1. PbSiO3 (Pm-3m): DFT-HSE06 density 9.277 g/cm³, nearest-neighbor distance averaged over all atoms 2.004 Å, lattice parameter a 3.701 Å, average of the 12 shortest interatomic distances from the Pb site 2.617 Å; vs lab value: PbSiO3 (phase not stated): density 6.49 g/cm³ (298 K)
2. magnesium mercury telluride (MgHg2Te3) (Cc): DFT-r2SCAN average volume per atom 35 Å³/atom